According to transition-state theory on CCSD(T)//PBE0-D3(BJ), the gas-phase reaction Sc(OtBu)3 → Sc(OH)(OtBu)2 + Me2C=CH2 (remark: not checked against measurements) has a log10 of the first-order rate coefficient at the high-pressure limit, in s⁻¹, at 200 °C of -18.2, a log10 of the first-order rate coefficient at the high-pressure limit, in s⁻¹, at 300 °C of -12.8 and a log10 of the first-order rate coefficient at the high-pressure limit, in s⁻¹, at 400 °C of -9.0.
At the HSE06 on r²SCAN geometries level, a Zn atom (bonded to 4 O; 3.25 Å from the defect) at an O vacancy holding one H (charge -1; as H on metal; the missing O was bonded to 2 In, 1 Ga and 1 Zn; nearest metals In at 2.1 Å, Zn at 2.1 Å, Ga at 2.1 Å, In at 2.2 Å and Zn at 3.3 Å) in amorphous 2:1:3 indium-gallium-zinc oxide (remark: such values missed their lab check; a learned potential made the glass; metals trap two of the electrons, and in HSE06 such forms are almost never as stable as charge +1; includes a lasting rearrangement of the glass; the sign means little, as η is near 1) shows a zinc-67 quadrupolar coupling C_Q of 19.4 MHz.
According to GGA-PBEsol, C segregated to the Σ11 (113)[1-10] symmetric tilt GB in face-centred cubic Cu (segregant areal density 1.18 nm^-2) (remark: the same calculation in r2SCAN missed its lab check) has a lowest segregation energy E_seg,min with respect to the most stable solute site in bulk Cu (negative if bound) of -0.79 eV.
According to RPBE, diffusion of the interstitial C along the coincidence interface of tetragonal WSi2(110) with Ti-terminated TiN(111) (matched at 4:9 surface cells, rotated by 0.2°, TiN strained by 1.2% and 0.4%) (remark: the same calculation in r2SCAN missed its lab check; an idealized interface) has a migration energy barrier in the [-111] direction of 1.82 eV, a migration barrier in the plane, perpendicular to [-111] of 1.82 eV, a lowest-direction migration energy relative to bulk of 1.02 eV and a migration barrier in the easiest direction minus the bulk's, plus the segregation energy of -2.36 eV.
According to r²SCAN, an In atom (bonded to 5 O; to 6 O without the defect; 3.67 Å from the defect) at an O vacancy holding two H (charge 0; as two H on metals; the missing O was bonded to 1 In, 1 Ga and 2 Zn; nearest metals Ga at 1.8 Å, Zn at 1.8 Å, Zn at 2.5 Å, In at 2.9 Å and Zn at 3.5 Å) in amorphous In-Ga-Zn oxide (In:Ga:Zn = 1:3:6) (remark: not checked against measurements; a learned potential made the glass; includes a lasting rearrangement of the glass; with the core hole its sign may differ) has an initial-state indium 1s core-electron binding energy minus its mean value in the film without defects of 0.27 eV and a defect-induced initial-state shift in the In 1s binding energy of the same atom of 0.28 eV.
According to r²SCAN, Ru migration by the vacancy mechanism in TaC [Fm-3m] (on Ta's site, paired with a vacancy of Ta, rich limits set by the pure elements or spontaneous vacancies, ignoring other compounds) (remark: this method missed its lab check; diffusion in real samples may be far faster) has an E_a for diffusion, equilibrium c_v, Ta-rich of 7.11 eV and an E_a for diffusion, equilibrium c_v, C-rich of 6.48 eV.
At the r²SCAN ΔSCF on r²SCAN+rVV10 geometries level, a surface Ru atom (bonded to 6 Al and 4 Ru, and to C and Al of the adsorbate; 0.2 Å above the adsorbate-free surface's top heavy atom; one of 2 alike) beside intact adsorbed AlMe3 on clean RuAl(110) (adsorbed at a surface density of 1.00 × 10¹⁴ per cm²) (remark: its lab check passed, but had no case like this) shows a ΔBE(Ru 3d5/2) vs. the substrate peak of 0.25 eV, an initial-state Ru 3d5/2 chemical shift referenced to the substrate signal of 0.27 eV and a final-state relaxation term in BE(Ru 3d5/2) − BE(substrate Ru 3d5/2) of -0.02 eV.
At the optB88-vdW//rev-vdW-DF2 level, CHCCCHCHC(ads) on O-precovered Ir(211) with an O areal density of 5.5 × 10^14 cm⁻² (cell cross-section 1.09 nm^2) (remark: the same calculation in rev-vdW-DF2 missed its lab check on clean surfaces) shows a ΔE_form (ref. CH4(g) and H2(g)) of 7.09 eV and a change in adsorbate binding energy from the clean surface (positive = weakened, negative = strengthened) of 1.22 eV.